First-principles data

crystal  symmetry  case  theory  remark  result
Y3Rh4In7  #2  neutral rhodium antisite on the indium site (Rh_In) (site 2 of 4), supercell of 28 atoms  HISS  -  density of states within about 0.4 eV of the Fermi level 0.435 states/eV per atom
Cu2Al5  I4/mmm  -  MACE-MPA-0 (machine-learned potential)  -  volume 15 Å³ per atom
LiFeO3  #52  (100) surface plane, 4.8 Å thin film  PET-OMat-S (machine-learned potential)  not the ground state  surface energy 0.7 J/m²
CuGaAl  #129  -  DFT-PBEsol  -  volume 16 Å³ per atom
Mn6Co5Pt  #71  (001) surface plane, 18.2 Å thin film  HISS  -  largest spin moment on one atom 4.155 μB
HfZr12Zn3  #123  neutral carbon in an interstitial position (C_i), 32-atom supercell, referenced to the pure elements  r2SCAN+D3(BJ)-ATM  -  defect formation energy -1.5 eV
Ge2STe  #11  (010) surface plane, 6.0 Å thin film  DFT (r2SCAN)  -  ionization potential 5.1 eV
Rb2K2AuBr2Cl  P2/m  -  PET-OMAD-S (machine-learned potential)  -  transverse speed of sound in a polycrystal 1.406 km/s; elastic Debye temperature 140.1 K
InGaAl3P5  R3m  (11-20) surface, 7.8 Å film  LAK  -  theoretical smallest direct gap 2.138 eV
Sr3Mg2  #123  neutral strontium vacancy (V_Sr) (site 3 of 4), supercell of 40 atoms  DFT (r2SCAN)  -  density of states within about 0.4 eV of the Fermi level 0.999 states/eV per atom
Ag2HfCl6  #162  sheet, layer count 4  optB88-vdW  -  theoretical smallest direct gap 2.682 eV
cubic CaZrF6  #225  (001) surface plane, 8.5 Å thin film  DFT (LDA)  -  electron affinity 3.0 eV
Ti2WGe2  #127  neutral nitrogen in an interstitial position (N_i), supercell of 30 atoms  r2SCAN-L  -  density of states within about 0.4 eV of the Fermi level 0.534 states/eV per atom
TaNb4VC3  P1  neutral V vacancy, 36-atom cell, from the pure elements  DFT-PBEsol  -  defect formation energy 4.7 eV
BaAuGa2  #166  (11-20) surface plane, 8.8 Å thin film  hybrid DFT (HSE06)  -  theoretical band gap 0.0 eV
MnSb4Se7  #12  -  r2SCANh  not the ground state  largest spin moment on one atom 4.511 μB